We ran r²SCAN on the neutral V_Sr defect in HgSr2Ge [Fm-3m, No. 225] (32-atom cell, μi = μi(pure element)) (remark: doubtful) and found that its formation energy is 2.24 eV.